First-principles data

Within MACE-MPA-0 (machine-learned potential), TaIrO4 (P21/c) (at 5 GPa) is found to have an average volume per atom of 10.4 Å^3/atom.
RuNi (P2/m, #10) was studied in AM05, where its average volume per atom equals 11.9 Å^3/atom.
Sc4AlN5 (C2/m) was studied in r2SCAN+rVV10, where its average volume per atom equals 10.7 Å^3/atom.
Within PET-OMat-S (machine-learned potential), ordered Mg₀.₅Cd₀.₅Co₂O₃ (P3m1, #156) is found to have an average volume per atom of 13.0 Å^3/atom.
Within DFT (PBE), CuGaSeTe (Cc, #9) (biaxial ε∥ = +2%, (100) plane) is found to have an average volume per atom of 26.1 Å^3/atom.
CaHfCd₄Sb₄ (P2/m, #10) was studied in RPBE, where its average volume per atom equals 28.9 Å^3/atom.
Zr2Sn2S7Se (P3m1) (at 0.5 GPa) was studied in PET-OMat-S+D3(BJ) (machine-learned potential), where its average volume per atom equals 22.4 Å^3/atom.
ordered Sn₀.₂₅Ge₀.₂₅Si₀.₅O₂ (Pmmm, #47) was studied in DFT (PBEsol), where its average volume per atom equals 9.4 Å^3/atom.
Within DFT (PBE), CoAuCu₂Sn₄ (P3m1, #156) (uniaxial strain ε = -3% along [112̄0]) is found to have an average volume per atom of 19.5 Å^3/atom.
Within DFT (PBE), ordered SnPtS₃.₅Se₀.₅ (Cm, #8) is found to have an average volume per atom of 23.3 Å^3/atom.
Within MACE-MPA-0 (machine-learned potential), Be₃CuO₄ (Amm2, #38) is found to have an average volume per atom of 8.4 Å^3/atom.
InAl₂P₃ (Cmc2₁, #36) was studied in DFT (PBE), where its average volume per atom equals 22.5 Å^3/atom.